Formula & Symmetry & Functional & Result \\
\hline
Rb$_{5}$AuP$_{2}$ & R-3m, #166 & r2SCAN+rVV10 & density 4.34 g/cm³; cohesive energy 2.33 eV/atom \\
perovskite NaMgH$_{3}$ & - & GGA-PBE & density 1.49 g/cm³; energy above competing phases -22 meV/atom; cohesive energy 2.09 eV/atom \\